Simulation summary

r2SCAN run on SiO2 (space group P3121), α-quartz structure, in shear on (0001) along [-12-10], other stresses relaxed (remark: the indices depend on the axes' setting, which may be turned 180° about c from the usual one; past the first instability in r2SCAN; on a coarse k-mesh that may miss the band edges) finished: band gap (at r2SCAN's first peak of stress) = 6.21 eV
r2SCAN run on silicon nitride (space group P31c), α-Si3N4-type structure, in tension along [10-10], other stresses relaxed (remark: on a k-mesh that may miss the band edges) finished: theoretical E_g at 12.5% strain in tension = 3.17 eV, theoretical E_g at 15% strain in tension = 2.56 eV, theoretical E_g at 17.5% strain in tension = 1.92 eV, theoretical E_g at 18.8% strain in tension = 1.58 eV
r2SCAN run on indium phosphide (space group F-43m), ordered alloy with B substituting for 1 of 8 In atoms, neutral In7BP8 cell of symmetry F-43m, in tension along [111], other stresses relaxed (remark: the structure may change to another form before the highest stress; on a coarse k-mesh that may miss the band edges) finished: HOMO–LUMO gap at the maximum r2SCAN stress (zero if the dopant introduces carriers) = 0.00 eV
PBEsol on rescaled r²SCAN geometries run on Pd2Al3 (space group P-3m1), free-standing 0.63 nm diameter [0001] nanowire, 10 atoms per repeat, as Al6Pd4 finished: theoretical bandgap = 0.26 eV